At the r2SCAN meta-GGA level, LaGdCu2O4 (P-3m1) shows a hole mass (in the ab plane) of 8.3 m_e and a hole mass (along c) of 2.5 m_e.

According to r2SCAN meta-GGA, Tb2Cu(SO4)2(TeO3)2 (P-1) has an elastic constant (C44) of 36.2 GPa, an elastic constant (C55) of 49.8 GPa, an elastic constant (C66) of 31.7 GPa, an elastic constant (C14) of 8.2 GPa, an elastic constant (C15) of 0.9 GPa and an elastic constant (C16) of 11.4 GPa.

At the r2SCAN meta-GGA level, tetragonal Mg4 Si2 Sr1 (P4₂/mnm) shows a colour CIELAB (L*) of 80, a colour CIELAB (a*) of -1, a colour CIELAB (b*) of 1 and a colour CIELAB (C*) of 1.

According to r2SCAN meta-GGA, orthorhombic In1 Pt2 Rh1 Y3 Zn2 (Amm2) has an energy of formation of -1.0 eV/atom.